crystal, symmetry, system, functional, remark, result
clean TiN(100) surface with an adsorbed Al_6 cluster, -, "lowest form found, unreacted with the surface", GGA-PBEsol, the same calculation in r2SCAN+rVV10 missed its lab check, "energy released per atom when isolated adatoms aggregate into the cluster (positive if exothermic) 0.69 eV; per-atom energy with the bulk metal as zero 0.31 eV; average binding energy per atom of the supported cluster, free-atom reference (positive = bound) 3.50 eV; E_4 + E_2 − E_N (adsorbed clusters, N the total number of atoms) 0.69 eV; E_3 + E_3 − E_N (adsorbed clusters, N the total number of atoms) 1.20 eV"
reaction of adsorbed MoF with adsorbed H to give adsorbed Mo and adsorbed HF on the Si-terminated (110) surface of Mo5Si3, -, -, harmonic transition-state theory on rev-vdW-DF2, "this method missed its lab check on barriers; the saddle is only one stage's, and another may be higher; DFT didn't follow the whole path; the saddle is mainly another motion than the bond's breaking", "lg(k_f/s⁻¹) at 200 °C, site-normalised, unit coverages -11.1; lg(k_f/s⁻¹) at 300 °C, site-normalised, unit coverages -6.5; lg(k_f/s⁻¹) at 400 °C, site-normalised, unit coverages -3.3; log10 of the backward rate constant in site⁻¹ s⁻¹ at 300 °C and unit coverages 12.8"
substrate-free 1L 1T-PtS2 containing an intralayer Pt interstitial, -, -, HSE, the same atoms are lower as another defect; such values missed their lab check, trap level E_t − E_v (1+/0) 0.67 eV; trap depth E_c − E_t (1+/0) 2.02 eV; defect level ε(+1/0) with respect to the vacuum level -6.35 eV; trap level E_t − E_v (0/1-) 2.14 eV; trap depth E_c − E_t (0/1-) 0.55 eV; defect level ε(0/-1) with respect to the vacuum level -4.88 eV
gas-phase reaction CH3CHCCCH2 → CH3CCCCH + H2, -, -, CCSD(T)//PBE0-D3(BJ), the same calculation in ωB97M-V missed its lab check on main-group barriers, enthalpy of activation at 298 K for a single step 330.8 kJ mol⁻¹
gaseous GeH, -, name: germylidyne radical, binary-encounter-Bethe (BEB) theory on Hartree-Fock orbitals with an ωB97M-V threshold, not checked against measurements, peak position of the electron-impact ionization cross section 46 eV
Mo, Im-3m, Y on Mo's site, r²SCAN, the same calculation in PBEsol missed its lab check, "relaxation volume ΔV_rel 7.7 Å^3; dE_f/dε for biaxial strain in the (110) plane, tension positive -145 meV/%; dE_f/dε (uniaxial stress ∥ [100], tensile ε > 0) -66 meV/%"
the reaction AlCpCl* → AlCl* + (Cp)* on Al/Sc-terminated Al3Sc(111), -, -, optB88-vdW//rev-vdW-DF2, the same calculation in rev-vdW-DF2 missed its lab check, transition-state energy relative to the adsorbed reactant 0.35 eV
beta-gallium sesquioxide, -, "cobalt on the gallium site (Co_Ga), octahedral Ga site, neutral, 1e20 defects/cm³", HSE06 (partly with r2SCAN force constants) + T-matrix and Boltzmann transport, the same calculation in r2SCAN missed its lab check, avg. phonon-defect relaxation rate 1/τ_def (f = 1.5 THz) 0.35 ns⁻¹; avg. phonon-defect relaxation rate 1/τ_def (f = 2 THz) 1.2 ns⁻¹; avg. phonon-defect relaxation rate 1/τ_def (f = 3 THz) 4.8 ns⁻¹; avg. phonon-defect relaxation rate 1/τ_def (f = 4 THz) 22 ns⁻¹; avg. phonon-defect relaxation rate 1/τ_def (f = 6 THz) 54 ns⁻¹
β-Si3N4 (0001) facet functionalized with NH2 at 6.0/nm² and NH at 6.0/nm², -, "C atom (in C2H6In; bonded to 3 H and In; one of 2 alike) of the adsorbed product of the step N-H* + InMe3 → N-InMe2* + CH4, coverage 0.67 per nm²", r2SCAN ΔSCF on r2SCAN+rVV10 geometries, "its lab check passed, but had no case like this; the product may have lower forms", C 1s core-electron binding energy (CEBE) from the adsorbate-free substrate's vacuum level on a scale anchored to one measured line 287.32 eV
the reaction CH3CH(CH)NC(CH3)N* → CH3CH(C)NC(CH3)N* + H* on Co(0001), -, -, r2SCAN+rVV10//rev-vdW-DF2, not checked against measurements, ΔE_rxn (species adsorbed separately) 0.38 eV
Si-doped tetragonal HfO2 (P42/nmc) with 12.5% of the cation sites substituted, -, "stress-free, one quasi-random Hf28Si4O64 cell", LDA, "not checked against measurements; the tetragonal cell is distorted, and is tetragonal only on average", calculated E_gap (counting any defect levels) 4.0 eV
amorphous indium zinc oxide with an atomic In:Zn ratio of 2:1, -, "O atom (bonded to 3 In and 1 Zn at 2.08 to 2.34 Å), defect-free, quenched sample 2", LAK on r2SCAN geometries, such values missed their lab check; a learned potential made the glass, C_Q(¹⁷O) 2.59 MHz
GaN (gallium mononitride), P63mc, "perfect a-type screw dislocation in the basal plane, Burgers vector 1/3⟨11-20⟩, line along ⟨11-20⟩, core structure: glide set, reconstructed with a double period, dipole array with cores 16 Å apart", HSE06 on r2SCAN geometries, this method missed its lab check, "highest occupied electronic state referenced to the bulk valence band edge (bulk E_g = 3.21 eV) 0.87 eV; lowest empty electronic level referenced to the bulk E_v (E_g,bulk = 3.21 eV) 3.17 eV"
OH-terminated α-Al2O3(0001) with 15.3 bridging OH nm⁻², -, "band of the bend of OH bonded to two Al and Hf (mixed with the symmetric Hf-O stretch of O bonded to two Al and Hf; the 2nd highest in wavenumber of 3 such; 2 modes per cell) at the reacting site after the step O-H* + O-HfCl3* → (O)2HfCl2* + HCl (earlier: HfCl4 binds at O-H and loses Cl as HCl), 1.4 nm² cell", r2SCAN+rVV10, not checked against measurements; the product may have lower forms, IR intensity per cell from the dynamic dipole normal to the surface 65 km/mol
InGaZnO4 quenched into the amorphous state at 270 K ps⁻¹, -, "Zn atom (bonded to 4 O at 1.94 to 2.01 Å), defect-free, quenched sample 5", r2SCAN with semicore states, such values missed their lab check; a learned potential made the glass, electric quadrupole interaction constant C_Q(⁶⁷Zn) 18.0 MHz
single Ag_Si defect 5.1 Å beneath the Si-terminated PtSi(011) surface, -, axes b < a < c, rev-vdW-DF2, this method missed its lab check on pure metals, Ag-for-Si substitution energy vs. solid silver and silicon 1.18 eV
gaseous Ir(SiH3)(CO), -, name: carbonyl(silyl)iridium, ωB97M-V without VV10//ωB97X-D3(BJ), -, molecular dipole moment 3.12 D
the reaction acac* + N2H4* → Hacac* + NH2NH* on Rh(111), -, "Hacac: acetylacetone (enol), acac: acetylacetonate", harmonic transition-state theory on optB88-vdW//rev-vdW-DF2, the same calculation in rev-vdW-DF2 missed its lab check on barriers, log10 of the backward rate constant in site⁻¹ s⁻¹ at 300 °C and unit coverages 9.3
gas-phase formation of Co(HCOO)(CO)3 and CH3CHCH2 from Co(CH2CHCH2)(CO)3 and HCOOH by protonolysis, -, -, PBE0-D3(BJ)//ωB97X-D3(BJ), the same calculation in ωB97M-V missed its lab check on activation energies, "TS enthalpy relative to isolated reactants (triplet surface, T = 298 K) 78.4 kJ mol⁻¹"
Cu (copper), Fm-3m, Ni substituting for Cu at the (111) coherent twin boundary, r²SCAN, this method missed its lab check, "change in fault energy per 1% of sites, estimated for a dilute random solid solution 0.6 mJ/m²"
"Si(100)-(2×1) with coadsorbed OH and H (one pair per dimer, all OH along one edge of the dimer row)", -, "band of the antisymmetric Hf-Cl stretch of Cl bonded to Hf (one mode per cell) at the reacting site after the step O-H* + HfCl4 → O-HfCl3* + HCl, 1.2 nm² cell", GGA-PBEsol, "the product may have lower forms; less sure, as it couples to atoms that were held", ν̃_harm 365 cm⁻¹
interstitial carbon near the 4H-SiC(11-20)/SiO2 interface, -, "0.9 Å into the amorphous SiO2 from interface 1, bonded to 1 C + 2 Si at charge +2, bonded to 1 C + 2 Si at charge -2", TASK, one site in one model; one charge is only metastable; its depth differs with its charge; the same calculation in HSE06 missed its lab check, defect level (+2/+1) above E_V of 4H-SiC -0.01 eV
gaseous SiH3F, -, name: fluorosilane, ωB97M-V without VV10//ωB97X-D3(BJ), -, molecular dipole moment 1.30 D; isotropic static electronic polarizability 4.18 Å^3
the aqueous cleavage of the Si-Si bond of Si(OH)3-SiH3 (a cluster model of silicon) by HF2⁻, -, "1 further explicit water, etchant at 1 mol/L, associative path", ωB97M-V/C-PCM//B3LYP-D4, "this method missed its lab check; with so few waters the separated reactants lie too high, so the etchant seems too reactive", "Gibbs free energy of the reactant complex relative to the separated reactants at 25 °C 5.0 kJ mol⁻¹; Gibbs energy of activation Δ‡G for TS1 measured from the isolated reactants (formation of the Si-F bond, 25 °C) 44.3 kJ mol⁻¹; free energy ΔG of the reaction intermediate referenced to infinitely separated reactants (adduct, 25 °C) 22.0 kJ mol⁻¹; Gibbs energy at 25 °C of the second activated complex (Si–Si bond scission and 3 hydrogen transfers) taking the separated reactants as zero 43.7 kJ mol⁻¹; Gibbs free energy of the product complex relative to the separated reactants at 25 °C -107.8 kJ mol⁻¹"